B2GP-PLYP-D3(BJ)//ωB97X-D3(BJ) gives the gas-phase ion-pair formation e⁻ + SnMe3F → SnMe3⁺ + F⁻ + e⁻ (remark: not checked against measurements) a thermochemical threshold at 0 K of 8.24 eV. DFT-PBEsol predicts that Al-site Cu at the commensurate RuAl(110)/TiN(111) heterointerface, Ti-terminated on the TiN side (one solute atom per 1.64 nm², matched at 13:21 surface cells, rotated by 11.3°, TiN strained by 1.7% and -1.2%) (remark: the same calculation in r2SCAN missed its lab check; an idealized interface, with no sites tried inside the TiN; the conductor would break within itself first) has a Rice-Wang ΔW_sep per solute, solute retained on the cleaved RuAl surface (< 0 embrittling) of 0.27 eV. RPBE//r2SCAN+rVV10 gives the removal of one surface atom as Mo(g) on Cl-adsorbed Mo(100) (θ = 5.1 Cl/nm², initially adsorbate-free surface) (0.79 nm² cell) (remark: not checked against measurements; a rebuilt layer, which a real surface needn't reach; an upper bound; r2SCAN+rVV10's magnetism here may be an artefact) an energy required for removal at the least strongly held site found, any ligands being taken from the surface of 6.49 eV. ωB97X-D3(BJ) predicts that gaseous SeMeCl⁺ (doublet, cation of: chloro(methyl)selenium) has a zero-point vibrational energy (ZPVE) of 1.048 eV, a lowest harmonic vibrational frequency of 132 cm-1 and a highest vibrational frequency in the harmonic approximation of 3185 cm-1. HISS predicts that an As dangling bond (backed by one As, one Ga and one In) near the interface of Al2O3 on As-terminated In0.5Ga0.5As(001) (1.3 Å into the In0.5Ga0.5As from interface 1, the upper As-terminated (001) face of In0.5Ga0.5As against Al2O3, total charge 0, reaction: As-H + H2O → As-OH + H2) (remark: one path at one site in one model; an end point may not be fully relaxed; not checked against measurements) has an initial-state energy relative to the isolated neutral passivated site and gas-phase H2O of -0.31 eV and an energy of the reaction end point, taking the isolated charge-neutral passivated site plus H2O(g) as zero of 0.39 eV. r2SCAN + harmonic transition-state theory gives S migration by the interstitial mechanism in IrAl (space group Pm-3m) (remark: not checked against measurements; the real crystal is probably full of vacancies, unlike this ideal one; the small cell strains the interstitial, raising its energy; the small cell strains the saddle, raising its energy; most of the impurity would be trapped at vacancies, so a measured diffusivity would be lower) a log10 of the diffusion coefficient in m²/s at 100 °C of -17.5, a log10 of the diffusion coefficient in m²/s at 400 °C of -12.9, a log10 of the diffusion coefficient in m²/s at 800 °C of -10.8, an activation energy for diffusion from the Arrhenius slope at 400 °C of 0.77 eV and a base-10 logarithm of the Arrhenius prefactor for diffusion in m²/s at 400 °C of -7.2. r2SCAN+rVV10 gives a freestanding HfO2 membrane with (111) faces and 4 cation layers, derived from the polar oIII polymorph (Pca2_1) (polar axis c, with 1 × (OH⁻ added on the positive face and H⁺ added on the negative face) per 45 Å² cell) (remark: not checked against measurements) a relaxation of the metal-layer spacing d_1,2 compared with the bulk crystal (first layer on the positive side of the polarization) of 0.3 %, a relaxation of the metal-layer spacing d_2,3 compared with the bulk crystal (first layer on the positive side of the polarization) of 0.0 % and a relaxation of the metal-layer spacing d_3,4 compared with the bulk crystal (first layer on the positive side of the polarization) of -0.5 %. optB88-vdW//r2SCAN+rVV10 predicts that the reaction HfCp(NMe2)3 → C11H22HfN3* + H* (by C-H scission; HfCp(NMe2)3 = (cyclopentadienyl)tris(dimethylamido)hafnium) at a full inhibitor layer of butanethiol (bound by BuSH → C4H9* + S* + ½ H2; 2.7 per nm²), less one molecule per cell, on bare W(110) (1.48 nm² cell) (remark: not checked against measurements) has a final-state energy with products adsorbed, relative to reactants at infinite separation of -1.86 eV. RPBE//rev-vdW-DF2 predicts that the decomposition step of surface-bound cyclic CCHCHCHCHCH to cyclic CCCHCHCHCH plus adsorbed H on Ru(0001) (remark: not checked against measurements) has an energy of reaction with all species adsorbed separately of -0.09 eV. a collision-limit estimate on PBE0-D3(BJ) predicts that the gas-phase reaction [Ge(OEt)2]2 → 2 Ge(OEt)2 (remark: not checked against measurements) has a log10 of the upper limit to the high-pressure-limit rate constant (s⁻¹) at 200 °C of 8.3, a log10 of the upper limit to the high-pressure-limit rate constant (s⁻¹) at 300 °C of 10.3 and a log10 of the upper limit to the high-pressure-limit rate constant (s⁻¹) at 400 °C of 11.7. r2SCAN ΔSCF on r2SCAN+rVV10 geometries gives a Cl atom (in AlCl2; bonded to Al; accepting 2 H bonds from O) of the adsorbed product of the step O-H* + AlCl3 → O-AlCl2* + HCl on amorphous SiO2 with 4.1 OH per nm² (coverage 0.69 per nm²) (remark: its lab check passed, but had no case like this; one small patch, and a learned potential made the glass; the surface is metastable, as it has a lower form; the product may have lower forms) a Cl 2p3/2 binding energy (referenced to the vacuum level of the adsorbate-free surface, calibrated to one measured line) of 205.46 eV. HISS gives N on O's site in amorphous InGaZnO4 of low density (5.24 g/cm³) (at an O site originally bonded to Ga at 1.84 Å, Ga at 1.84 Å, Zn at 2.04 Å) (remark: a learned potential made the glass; not checked against measurements, and a related check on crystals missed; a single hole may be bound too weakly; one site in one model) a (+/0) thermodynamic transition level below the conduction band edge of 1.83 eV, a (0/-) thermodynamic transition level below the conduction band edge of 0.77 eV, a (+/0) thermodynamic transition level above the valence band edge of 1.55 eV and a (0/-) thermodynamic transition level above the valence band edge of 2.61 eV. ωB97M-V//PBE0-D3(BJ) gives gaseous Pt(MeCp)Me3 a multiplicity of the most stable spin state of 1. DFT-HSE06 predicts that CaCu4In (space group F-43m) (r2SCAN structure) has a specific Sharvin conductance, (001) plane of 0.627 ×10¹⁵ S/m², a specific Sharvin conductance, (110) plane of 0.678 ×10¹⁵ S/m² and a specific Sharvin conductance, (111) plane of 0.672 ×10¹⁵ S/m². RPBE//rev-vdW-DF2 predicts that decomposition of adsorbed HCOOH to adsorbed HCO and adsorbed OH on the Cu(111) surface (remark: not checked against measurements) has an energy of reaction with all species adsorbed separately of 1.26 eV. DFT-r2SCAN predicts that an O atom (bonded to 3 In and 1 Zn; 2.80 Å from the defect) at interstitial H (charge +1; as a hydroxyl; nearest metals Zn at 2.2 Å, In at 2.6 Å, In at 2.7 Å, In at 2.8 Å and In at 2.9 Å) in amorphous indium gallium zinc oxide with an atomic ratio of In:Ga:Zn = 10:1:1 (remark: not checked against measurements; a learned potential made the glass; without the cell's charged background, about 0.2 eV higher per unit of positive charge; with the core hole its sign may differ) has an initial-state ΔBE(O 1s) vs. the O mean in the defect-free film of 0.47 eV and an initial-state oxygen 1s core-electron binding energy minus that of the same atom without the defect of 0.31 eV.